At the r²SCAN level, silicon aluminum oxynitride glass (Si0.87Al0.13O1.113N0.548) (remark: a learned potential made the glass) shows a formation energy per atom of -2.219 eV/atom.
According to r²SCAN+rVV10, amorphous Si56La36Al8 oxynitride with 15% N (remark: a learned potential made the glass) has a vibrational specific heat (harmonic, T = 500 K) of 0.588 J/(g K) and a vibrational specific heat (harmonic, T = 600 K) of 0.617 J/(g K).